Si–Ge bond oxidation in Si(GeH$_{3}$)$_{2}$(OH)-GeH$_{3}$ (SiGe cluster model) by aqueous H$_{2}$SO$_{5}$, nonconcerted oxidation, 3 additional explicit H₂O, 1 M preformed etchant complex by ωB97M-V/C-PCM//B3LYP-D4 (remark: this method missed its lab check; ωB97M-V's barriers for Ge and SiGe are far above those from measured etch rates) → Gibbs energy of activation at 25 °C taken as the largest increase from the reactants or any preceding minimum 84.9 kJ/mol, log10 k (Eyring, per bond, k in s⁻¹, 25 °C, 1 M preassociated etchant) -2.1
aqueous-phase reaction of HF$_{2}$⁻ with SiH$_{2}$(SiH$_{3}$)-SiH$_{3}$ (Si cluster model) that breaks the Si-Si bond, 4 extra explicit H2O, [etchant] = 1 M, direct, adduct-free alternative to the lowest pathway found by r2SCAN-D4/SMD//B3LYP-D4 (remark: this method missed its lab check) → Gibbs energy of activation at 25 °C taken as the largest increase from the reactants or any preceding minimum 104.8 kJ/mol
NH$_{4}$⁺-assisted hydrolysis of the Si-O bond in Si(OSiH$_{3}$)$_{3}$-OH, a cluster model of SiO$_{2}$, in aqueous solution, 3 extra explicit H2O, [etchant] = 1 M, associative alternative to the lowest pathway found by ωB97M-V/C-PCM//B3LYP-D4 (remark: this method missed its lab check) → Gibbs energy of activation at 25 °C taken as the largest increase from the reactants or any preceding minimum 110.6 kJ/mol
aqueous-phase Si–Br bond breaking induced by the OH⁻ ion in Si(SiH$_{3}$)$_{3}$–Br (model cluster for halogen-etched silicon), 4 extra explicit H2O, [etchant] = 1 M, associative alternative to the lowest pathway found by ωB97M-V/C-PCM//B3LYP-D4 (remark: this method missed its lab check; rough, as a constrained structure stands in for a saddle) → Gibbs energy of activation at 25 °C taken as the largest increase from the reactants or any preceding minimum 34.5 kJ/mol
aqueous cleavage of the Si-O bond of Si(OH)$_{2}$-O in the ring Si(OH)$_{2}$O(SiH$_{2}$O)$_{2}$ (a cluster model of strained SiO$_{2}$) by HF with H$_{3}$PO$_{4}$, extra explicit H2O: 3, etchant: 1 mol/L, preassociated, mechanism: associative by r2SCAN-D4/SMD//B3LYP-D4 (remark: this method missed its lab check) → Gibbs energy of activation at 25 °C taken as the largest increase from the reactants or any preceding minimum 45.9 kJ/mol, log10 k (Eyring, per bond, k in s⁻¹, 25 °C, 1 M preassociated etchant) 4.7
Si–As bond rupture of SiF$_{3}$–AsH$_{2}$, a Si:As cluster model, by water-solvated OH⁻, 3 additional explicit water molecules, 1 M etchant, associative mechanism by ωB97M-V/C-PCM//B3LYP-D4 (remark: this method missed its lab check) → Gibbs energy of activation at 25 °C taken as the largest increase from the reactants or any preceding minimum 47.7 kJ/mol, base-10 logarithm of the per-bond Eyring rate in s⁻¹ at 25 °C and an etchant concentration of 1 mol L⁻¹ 4.4
the aqueous cleavage of the In-O bond of InF2(H2O)-OIn(OH)2(H2O) (a cluster model of In2O3) by H3PO4, 3 further explicit waters, etchant at 1 mol/L, a path on which the metal first binds the new group by ωB97M-V/C-PCM//B3LYP-D4 (remark: this method missed its lab check; the metal has fewer neighbors than in many solids, so may react far more easily than its film; the metal may hold too few waters; ωB97M-V's barriers on metals are below measured ones; forms with a further bridge, which can be much lower, were left out) → Gibbs free energy barrier at 25 °C (largest rise from the reactants or any preceding minimum, including off-path minima) 45.6 kJ/mol, base-10 logarithm of the per-bond Eyring rate in s⁻¹ at 25 °C and an etchant concentration of 1 mol L⁻¹ 4.8
aqueous-phase reaction of OH⁻ with Si(SiH$_{3}$)F$_{2}$-SiH$_{3}$ (Si cluster model) that breaks the Si-Si bond, 1 extra explicit water, etchant concentration 1 mol dm⁻³, secondary associative pathway (the lowest path found is another) by r2SCAN-D4/SMD//B3LYP-D4 (remark: this method missed its lab check; rough, as a constrained structure stands in for a saddle; with so few waters the barrier may be far off) → Gibbs energy of activation at 25 °C taken as the largest increase from the reactants or any preceding minimum 39.2 kJ/mol
the aqueous cleavage of the Si-Si bond of SiH-Si under the dimer of a nine-atom cage cut from Si(100) and capped with H (a cluster model of silicon) by HF2⁻, 3 further explicit waters, etchant at 1 mol/L, an alternative to the lowest path found, associative path by ωB97M-V/SMD//B3LYP-D4 (remark: this method missed its lab check; rough, as a constrained structure stands in for a saddle) → Gibbs energy of activation at 25 °C taken as the largest increase from the reactants or any preceding minimum 106.4 kJ/mol
wet-etch step in which HCl in water breaks the Sn-O bond of the SnO cluster model Sn(OH)-OSnOH, 3 extra explicit H2O, [preassociated etchant] = 1 M, via initial coordination of the entering group to the metal by PBE0-D3(BJ)/SMD//B3LYP-D4 (remark: this method missed its lab check; rough, as its top isn't a saddle; the metal has fewer neighbors than in many solids, so may react far more easily than its film; the metal may hold too few waters; ωB97M-V's barriers on metals are below measured ones; forms with a further bridge, which can be much lower, were left out) → Gibbs energy of activation at 25 °C taken as the largest increase from the reactants or any preceding minimum 22.9 kJ/mol, log10 k (Eyring, per bond, k in s⁻¹, 25 °C, 1 M preassociated etchant) 8.8
aqueous cleavage of the Sn-O bond of Sn(OH)$_{3}$-OZn(OH)(H$_{2}$O)$_{2}$ (a cluster model of an oxide of In, Ga, Zn or Sn, such as IGZO or ITO) by H$_{3}$PO$_{4}$, microsolvated by 3 extra waters, 1 mol/L etchant, metal binds the entering ligand first by PBE0-D3(BJ)/SMD//B3LYP-D4 (remark: this method missed its lab check; the metal has fewer neighbors than in many solids, so may react far more easily than its film; the metal may hold too few waters; ωB97M-V's barriers on metals are below measured ones; forms with a further bridge, which can be much lower, were left out) → Gibbs energy of activation at 25 °C taken as the largest increase from the reactants or any preceding minimum 46.4 kJ/mol, base-10 logarithm of the per-bond Eyring rate in s⁻¹ at 25 °C and an etchant concentration of 1 mol L⁻¹ 4.7
aqueous-phase Si–N bond cleavage by H2O in the silicon nitride model cluster Si(OH)$_{3}$-NHSiH$_{3}$, +6 explicit H2O, pure H2O, associative by ωB97M-V/SMD//B3LYP-D4 (remark: this method missed its lab check; ωB97M-V's Si-N barriers are far below those from measured etch rates) → Gibbs energy of activation at 25 °C taken as the largest increase from the reactants or any preceding minimum 71.1 kJ/mol, decadic logarithm of the Eyring–Polanyi rate per bond in s⁻¹ at 25 °C in neat water 0.3
aqueous cleavage of the Si-C bond of Si(OH)2F-CH2SiH3 (a cluster model of SiC or SiCO) by HF with H3O⁺, extra explicit H2O: 3, etchant: 1 mol/L, preassociated, mechanism: associative by PBE0-D3(BJ)/SMD//B3LYP-D4 (remark: this method missed its lab check) → Gibbs energy of activation at 25 °C taken as the largest increase from the reactants or any preceding minimum 152.1 kJ/mol, log10 k (Eyring, per bond, k in s⁻¹, 25 °C, 1 M preassociated etchant) -13.9
the aqueous cleavage of the Si-N bond of Si(CH3)3-NHSiH3 (a cluster model of SiCN) by water (helped by NH3), 3 further explicit waters, etchant at 1 mol/L, an alternative to the lowest path found, direct path with no adduct by LC-ωPBE-D3(BJ)/SMD//B3LYP-D4 (remark: this method missed its lab check; ωB97M-V's Si-N barriers are far below those from measured etch rates) → Gibbs energy of activation at 25 °C taken as the largest increase from the reactants or any preceding minimum 118.6 kJ/mol
wet-etch step in which aqueous F⁻ together with NH$_{4}$⁺ breaks the Si-Ge bond of Si(OH)$_{3}$-GeH$_{3}$ (cluster model for SiGe), extra explicit H2O: 3, etchant: 1 mol/L, preassociated, mechanism: associative by ωB97M-V/C-PCM//B3LYP-D4 (remark: this method missed its lab check; ωB97M-V's barriers for Ge and SiGe are far above those from measured etch rates) → Gibbs energy of activation at 25 °C taken as the largest increase from the reactants or any preceding minimum 34.7 kJ/mol, log10 k (Eyring, per bond, k in s⁻¹, 25 °C, 1 M preassociated etchant) 6.7
the aqueous cleavage of the Nb-O bond of NbO(OH)2-ONbO(OH)2 (a cluster model of Nb2O5) by H2O2 (keeping its O-O bond), 3 further explicit waters, etchant at 1 mol/L, a path on which the metal first binds the new group by LC-ωPBE-D3(BJ)/SMD//B3LYP-D4 (remark: this method missed its lab check; another path, with a much lower barrier, may be taken instead; rough, as its top isn't a saddle; the metal has fewer neighbors than in many solids, so may react far more easily than its film; the metal may hold too few waters; ωB97M-V's barriers on metals are below measured ones; forms with a further bridge, which can be much lower, were left out) → Gibbs energy of activation at 25 °C taken as the largest increase from the reactants or any preceding minimum 37.0 kJ/mol, base-10 logarithm of the per-bond Eyring rate in s⁻¹ at 25 °C and an etchant concentration of 1 mol L⁻¹ 6.3
aqueous cleavage of the Si-C bond of SiF3-C≡CH (a cluster model of a low-k film, as made or after a plasma) by water, +3 explicit H2O, pure H2O, associative by ωB97M-V/SMD//B3LYP-D4 (remark: this method missed its lab check) → Gibbs energy of activation at 25 °C taken as the largest increase from the reactants or any preceding minimum 78.1 kJ/mol, decadic logarithm of the Eyring–Polanyi rate per bond in s⁻¹ at 25 °C in neat water -0.9
the aqueous cleavage of the Si-Si bond of SiH3-SiH3 (a cluster model of silicon) by F⁻, 2 further explicit waters, etchant at 1 mol/L, associative path by ωB97M-V/SMD//B3LYP-D4 (remark: this method missed its lab check; rough, as its top isn't a saddle) → Gibbs energy of activation at 25 °C taken as the largest increase from the reactants or any preceding minimum 71.1 kJ/mol, base-10 logarithm of the per-bond Eyring rate in s⁻¹ at 25 °C and an etchant concentration of 1 mol L⁻¹ 0.3, Eyring log(k$_{2}$/M⁻¹ s⁻¹) per bond at 25 °C and infinite dilution 0.3
aqueous-phase rupture of the Si-H bond of the Si model Si(SiH$_{3}$)(OH)$_{2}$-H by HF$_{2}$⁻ accompanied by NH$_{4}$⁺, extra explicit H2O: 3, etchant: 1 mol/L, preassociated, mechanism: associative by DLPNO-CCSD(T)/CBS//B3LYP-D4 plus ωB97M-V/SMD solvation (remark: this method missed its lab check) → Gibbs energy of activation at 25 °C taken as the largest increase from the reactants or any preceding minimum 73.9 kJ/mol, log10 k (Eyring, per bond, k in s⁻¹, 25 °C, 1 M preassociated etchant) -0.2
cleavage of Si-O in Si(OH)$_{3}$-OB(OH)$_{2}$ (cluster model for borosilicate glass) by OH⁻/N(CH$_{3}$)$_{4}$⁺ in aqueous media, extra explicit H2O: 3, etchant: 1 mol/L, preassociated, mechanism: associative by r2SCAN-D4/SMD//B3LYP-D4 (remark: this method missed its lab check) → Gibbs energy of activation at 25 °C taken as the largest increase from the reactants or any preceding minimum 53.6 kJ/mol, log10 k (Eyring, per bond, k in s⁻¹, 25 °C, 1 M preassociated etchant) 3.4
acid-promoted Si-C bond cleavage of SiF$_{3}$-C$_{2}$H$_{5}$ by H$_{3}$O⁺ in aqueous solution, a cluster model for as-deposited and plasma-treated low-k dielectrics, 3 additional explicit water molecules, 1 M etchant, associative mechanism by ωB97M-V/SMD//B3LYP-D4 (remark: this method missed its lab check; probably too high, as the hydronium must stay beside the bond) → Gibbs energy of activation at 25 °C taken as the largest increase from the reactants or any preceding minimum 182.2 kJ/mol, base-10 logarithm of the per-bond Eyring rate in s⁻¹ at 25 °C and an etchant concentration of 1 mol L⁻¹ -19.1, Eyring log(k$_{2}$/M⁻¹ s⁻¹) per bond at 25 °C and infinite dilution -19.1
oxidative reaction of CH3C(O)OOH with the Si–Si linkage of the silicon model cluster Si(OH)$_{3}$–SiH$_{2}$SiH$_{3}$ in aqueous medium, stepwise oxidation mechanism, 3 additional explicit waters, etchant concentration 1 mol/L by PBE0-D3(BJ)/SMD//B3LYP-D4 (remark: this method missed its lab check) → Gibbs energy of activation at 25 °C taken as the largest increase from the reactants or any preceding minimum 64.4 kJ/mol, base-10 logarithm of the per-bond Eyring rate in s⁻¹ at 25 °C and an etchant concentration of 1 mol L⁻¹ 1.5
Ga–As bond oxidation in Ga(OH)$_{2}$(H$_{2}$O)-AsH$_{2}$ (GaAs cluster model) by aqueous H$_{2}$O$_{2}$, stepwise oxidation mechanism, 6 additional explicit waters, etchant concentration 1 mol/L by r2SCAN-D4/SMD//B3LYP-D4 (remark: this method missed its lab check; the metal has fewer neighbors than in many solids, so may react far more easily than its film; the metal may hold too few waters; ωB97M-V's barriers on metals are below measured ones) → Gibbs energy of activation at 25 °C taken as the largest increase from the reactants or any preceding minimum 54.7 kJ/mol, base-10 logarithm of the per-bond Eyring rate in s⁻¹ at 25 °C and an etchant concentration of 1 mol L⁻¹ 3.2
aqueous cleavage of the Si-B bond of Si(OH)3-BH3⁻ (a cluster model of boron-doped silicon) by F⁻, 3 further explicit waters, etchant at 1 mol/L, a second alternative to the lowest path found, dissociative path by DLPNO-CCSD(T)/CBS//B3LYP-D4 plus ωB97M-V/SMD solvation (remark: this method missed its lab check; continuum solvation is poor at so high a charge) → Gibbs energy of activation at 25 °C taken as the largest increase from the reactants or any preceding minimum 157.8 kJ/mol
the aqueous oxidation of the Si-Si bond of Si(OH)F-Si on an edge of a ten-atom cage cut from silicon and capped with H, as on a (100) face (a cluster model of silicon) by peracetic acid with HF, 3 further explicit waters, etchant at 1 mol/L, its parts already together, multistep oxidation by ωB97M-V/C-PCM//B3LYP-D4 (remark: this method missed its lab check) → Gibbs energy of activation at 25 °C taken as the largest increase from the reactants or any preceding minimum 66.9 kJ/mol, log10 k (Eyring, per bond, k in s⁻¹, 25 °C, 1 M preassociated etchant) 1.1
Ge(SiH$_{3}$)(OH)$_{2}$–SiH$_{3}$ + H2O (aqueous Ge–Si cleavage, SiGe cluster model), in pure water, 4 extra waters treated explicitly, direct reaction without adduct formation, not the most favorable pathway found by ωB97M-V/SMD//B3LYP-D4 (remark: this method missed its lab check; ωB97M-V's barriers for Ge and SiGe are far above those from measured etch rates) → Gibbs energy of activation at 25 °C taken as the largest increase from the reactants or any preceding minimum 157.3 kJ/mol
the aqueous oxidation of the Si-H bond of SiH3-H by H2SO5, 3 further explicit waters, etchant at 1 mol/L, its parts already together, one-step oxidation by ωB97M-V/SMD//B3LYP-D4 (remark: this method missed its lab check; B3LYP-D4 and ωB97M-V disagree, so the saddle may be misplaced; probably too high, as this functional overestimates saddles with a long O-O bond) → Gibbs energy of activation at 25 °C taken as the largest increase from the reactants or any preceding minimum 154.0 kJ/mol, log10 k (Eyring, per bond, k in s⁻¹, 25 °C, 1 M preassociated etchant) -14.2
the aqueous oxidation of the Ge-H bond of GeH3-H by ClO⁻, 3 further explicit waters, etchant at 1 mol/L, one-step oxidation by DLPNO-CCSD(T)/CBS//B3LYP-D4 plus ωB97M-V/SMD solvation (remark: this method missed its lab check; B3LYP-D4 and ωB97M-V disagree, so the saddle may be misplaced; only the oxidant's O transfer was searched, and its Cl transfer may be much faster; ωB97M-V's barriers for Ge and SiGe are far above those from measured etch rates) → Gibbs energy of activation at 25 °C taken as the largest increase from the reactants or any preceding minimum 124.3 kJ/mol, base-10 logarithm of the per-bond Eyring rate in s⁻¹ at 25 °C and an etchant concentration of 1 mol L⁻¹ -9.0
aqueous Ga(OH)F(H$_{2}$O)-OGa(OH)$_{2}$(H$_{2}$O) + H$_{2}$O$_{2}$ reaction (Ga–O cleaved, etchant O–O bond preserved, Ga$_{2}$O$_{3}$ cluster model), microsolvated by 3 extra waters, 1 mol/L etchant, metal binds the entering ligand first by LC-ωPBE-D3(BJ)/SMD//B3LYP-D4 (remark: this method missed its lab check; the metal has fewer neighbors than in many solids, so may react far more easily than its film; the metal may hold too few waters; ωB97M-V's barriers on metals are below measured ones; forms with a further bridge, which can be much lower, were left out) → Gibbs energy of activation at 25 °C taken as the largest increase from the reactants or any preceding minimum 37.9 kJ/mol, base-10 logarithm of the per-bond Eyring rate in s⁻¹ at 25 °C and an etchant concentration of 1 mol L⁻¹ 6.1
aqueous Hf–N bond cleavage by H2O in Hf(OH)$_{3}$-NH$_{2}$ (oxidized Hf nitride surface cluster), +3 explicit H2O, pure H2O, hydrolysis by r2SCAN-D4/SMD//B3LYP-D4 (remark: this method missed its lab check; the metal has fewer neighbors than in many solids, so may react far more easily than its film; the metal may hold too few waters; ωB97M-V's barriers on metals are below measured ones) → Gibbs energy of activation at 25 °C taken as the largest increase from the reactants or any preceding minimum 46.7 kJ/mol, decadic logarithm of the Eyring–Polanyi rate per bond in s⁻¹ at 25 °C in neat water 4.6
cleavage of the Ge–F bond in Ge(OH)$_{3}$-F by aqueous HF, 3 extra explicit H2O, [etchant] = 1 M, associative alternative to the lowest pathway found by PBE0-D3(BJ)/SMD//B3LYP-D4 (remark: this method missed its lab check) → Gibbs energy of activation at 25 °C taken as the largest increase from the reactants or any preceding minimum 39.7 kJ/mol
the aqueous cleavage of the Zr-O bond of Zr(OH)3-OZr(OH)3 (a cluster model of ZrO2) by acid hydrolysis with H3O⁺, 4 further explicit waters, etchant at 1 mol/L, hydrolysis by PBE0-D3(BJ)/SMD//B3LYP-D4 (remark: this method missed its lab check; the metal has fewer neighbors than in many solids, so may react far more easily than its film; the metal may hold too few waters; ωB97M-V's barriers on metals are below measured ones; forms with a further bridge, which can be much lower, were left out) → Gibbs energy of activation at 25 °C taken as the largest increase from the reactants or any preceding minimum 46.7 kJ/mol, base-10 logarithm of the per-bond Eyring rate in s⁻¹ at 25 °C and an etchant concentration of 1 mol L⁻¹ 4.6